DFT results

Ba$_{3}$Lu$_{2}$O$_{6}$ [I4/mmm] by r2SCAN → mass density 7.20 g/cm^3, decomposition energy ΔE$_{d}$ (compound minus competing phases) 16 meV atom⁻¹, crystal binding energy relative to isolated atoms 6.16 eV/atom
Cs4Fe2O3Te2 [P-3m1] by r2SCAN+rVV10 → largest site-resolved magnetic moment 3.42 Bohr magnetons, saturation magnetic polarisation J$_{s}$ 0.00 T, ferromagnetic stabilization energy relative to the lowest competing magnetic order -396 meV per magnetic atom